Computed values

Calculations on the etch step (*O)3Si(OSi(CH3)3) + HF(g) + NH3(g) → (*O)3SiF + NH3(g) + Si(CH3)3(OH)(g) (HF replacing OSi(CH3)3, with NH3 as the proton's relay) on a-SiO2 with 2.1 OSiMe3/nm² and 2.1 OH/nm² (four-coordinate Si site, Si-O = 1.59/1.61/1.65/1.65 Å in the initial state, 1.59 Å bond dissociates, 1.45 nm² periodic cell) with RPBE//r2SCAN+rVV10 (remark: not checked against measurements; one patch of a glass that a learned potential made; one site of one small amorphous model) yield a co-adsorption energy of both molecules before reaction (negative if bound) of -0.42 eV, a reaction energy (from the separated reactants to the separated products) of -0.69 eV, a reaction energy (from the separated reactants to the adsorbed products, before desorption) of -0.51 eV and a desorption energy of both gaseous products of -0.18 eV.
With r2SCAN+rVV10, we obtain for the etch step (*N)2(*NH)Si(NH2) + HF(g) + NH3(g) → (*N)(*NH)SiF(NH2) + *NH + NH3(g) (HF breaking the Si-N back bond (to *N), with NH3 as the proton's relay) on amorphous Si3N4 with NH2 and NH surface densities of 4.3 and 4.3 nm⁻² (four-coordinate Si site, Si-N = 1.71/1.71/1.81/1.85 Å in the initial state, 1.81 Å bond dissociates, 1.16 nm² periodic cell) (remark: not checked against measurements; a proton is already shared or passed in the adsorbed state; one patch of a glass that a learned potential made; one site of one small amorphous model; the surface is metastable, as it has a lower form) a co-adsorption energy of both molecules before reaction (negative if bound) of -1.64 eV.
With RPBE//r2SCAN+rVV10, we obtain for the etch step (*Ge)(*Si)GeF2 + HF(g) + H2O(g) → (*Si)GeF3 + *GeH + H2O(g) (HF breaking the Ge-Ge back bond, with H2O as the proton's relay; once the site has reacted with 1 HF) on Si0.5Ge0.5(100)-(2×1), with one H on each dimer atom (at the Ge that starts bonded to F at 1.75, F at 1.77, Si at 2.39 and Ge at 2.42 Å, whose 2.42 Å bond breaks, 1.22 nm² cell) (remark: not checked against measurements; one random arrangement of the alloy) a co-adsorption energy of both molecules before reaction (negative if bound) of -0.33 eV, a reaction energy (from the separated reactants to the separated products) of 0.39 eV, a reaction energy (from the separated reactants to the adsorbed products, before desorption) of 0.36 eV and a desorption energy of the gaseous product of 0.03 eV.